Computed values

We ran PET-OMat-S (machine-learned potential) on MgFeO2 (R-3m) (-1.6% biaxial strain in the (0001) plane) and found that its E_strain is 4.667 meV/atom and its average of the two in-plane principal stresses (tension taken as positive) is -4.677 GPa. When AlIn2N3 (Imm2) (-1.2% [001] uniaxial strain) is calculated with DFT-PBEsol, the E_strain is 0.661 meV/atom and the applied uniaxial stress (σ > 0 for tension) is -1.226 GPa. We ran DFT-PBE on hexagonal diamond Si (+2.4% axial strain along [1-100] at fixed cross-section) and found that its E_strain is 6.419 meV/atom and its applied uniaxial stress (σ > 0 for tension) is 4.135 GPa. When RbAgAu6S4 (Cm) (+2% uniaxial strain along [010], other dimensions held) is calculated with PET-OMat-S (machine-learned potential), the E_strain is 4.895 meV/atom and the applied uniaxial stress (σ > 0 for tension) is 2.799 GPa. We ran DFT (r2SCAN) on Ti2CaBaO6 (Fm-3m) (ε_biax = -0.75% in the (111) plane) and found that its E_strain is 1.689 meV/atom and its average of the two in-plane principal stresses (tension taken as positive) is -3.008 GPa. We ran SevenNet-l3i5+D3(BJ) (machine-learned potential) on GaCuBr4 (C2/m) (-0.5% [010] uniaxial strain) and found that its E_strain is 0.074 meV/atom and its applied uniaxial stress (σ > 0 for tension) is -0.224 GPa. We ran MACE-MPA-0 (machine-learned potential) on MgLi4 (C2/m) (+3% biaxial strain parallel to (001), zero out-of-plane strain) and found that its E_strain is 5.667 meV/atom and its average of the two in-plane principal stresses (tension taken as positive) is 1.404 GPa. When SiSn (R3m) (-1% biaxial strain in the (0001) plane) is calculated with GFN1-xTB (tight binding), the E_strain is 1.909 meV/atom and the average of the two in-plane principal stresses (tension taken as positive) is -1.127 GPa. We ran PBE+D3(BJ) on GaAlN2 (P3m1) (+1.5% biaxial strain in the (0001) plane) (remark: doubtful: it includes the strain energy of another functional's geometry) and found that its E_strain is 4.764 meV/atom. We ran GFN1-xTB (tight binding) on graphite (C) (P63/mmc) (sheared by +3.38% between the [1-100] and [11-20] axes) and found that its E_strain is 12.67 meV/atom and its τ is 14.05 GPa. We ran PBE+D3 on Al2AsSb (R3m) (+1.5% biaxial strain parallel to (0001), zero out-of-plane strain) and found that its E_strain is 5.234 meV/atom and its average of the two in-plane principal stresses (tension taken as positive) is 2.043 GPa. When α-cristobalite SiO2 (-2% [110] uniaxial strain) is calculated with BKS (force field), the E_strain is 0.978 meV/atom and the applied uniaxial stress (σ > 0 for tension) is -1.172 GPa. When CaBa2As2 (Cmc21) (ε_biax = +3.6% in the (001) plane) is calculated with optB86b-vdW (remark: doubtful: it includes the strain energy of another functional's geometry), the E_strain is 5.653 meV/atom. When WHfO5 (C2) (ε_biax = +1.2% in the (100) plane) is calculated with MACE-MPA-0 (machine-learned potential), the E_strain is 2.689 meV/atom and the average of the two in-plane principal stresses (tension taken as positive) is 2.772 GPa. When vacancy-ordered double perovskite SnCs2I6 (ε_biax = -2% in the (001) plane) is calculated with DFT-PBEsol, the E_strain is 1.562 meV/atom and the average of the two in-plane principal stresses (tension taken as positive) is -0.351 GPa. We ran DFT-PBEsol on K3B2Nb3O12 (P31m) (ε_biax = +0.8% in the (0001) plane) and found that its E_strain is 1.614 meV/atom and its average of the two in-plane principal stresses (tension taken as positive) is 2.698 GPa. We ran DFT-PBE on 8H-SiC (P63mc) (+0.5% [1-100] uniaxial strain) and found that its E_strain is 0.361 meV/atom and its applied uniaxial stress (σ > 0 for tension) is 2.272 GPa. We ran DFT-PBEsol on In3Sn2 (Fmmm) (+2.4% biaxial strain in the (001) plane, other dimensions held) (remark: doubtful) and found that its E_strain is 8.901 meV/atom. We ran PET-OMat-S (machine-learned potential) on AlCuNb2 (Pmmm) (ε_biax = +1% in the (001) plane) and found that its E_strain is 2.323 meV/atom and its average of the two in-plane principal stresses (tension taken as positive) is 2.137 GPa. We ran PET-OMAD-S (machine-learned potential) on SnNiAg2 (P4/nmm) (ε_biax = -3% in the (001) plane) and found that its E_strain is 5.578 meV/atom and its average of the two in-plane principal stresses (tension taken as positive) is -2.079 GPa. When GeSi5C5Sn (Pm) (+1% biaxial strain in the (001) plane) is calculated with PET-MAD-S 1.6 (machine-learned potential), the E_strain is 2.794 meV/atom and the average of the two in-plane principal stresses (tension taken as positive) is 3.574 GPa. When CoRh (P-3m1) (+0.5% [11-20] uniaxial strain) is calculated with SevenNet-0 (machine-learned potential), the E_strain is 0.175 meV/atom and the applied uniaxial stress (σ > 0 for tension) is 0.881 GPa. When Na2H4NiSe2O10 (P-1) (+2% biaxial strain parallel to (100), zero out-of-plane strain) is calculated with MACE-MPA-0 (machine-learned potential), the E_strain is 2.888 meV/atom and the average of the two in-plane principal stresses (tension taken as positive) is 1.923 GPa. When MnBr2 (C2/m) (sheared by +4.5% between the [010] and [001] axes) is calculated with DFT-PBE (remark: doubtful: it includes the strain energy of another functional's geometry), the E_strain is 1.108 meV/atom.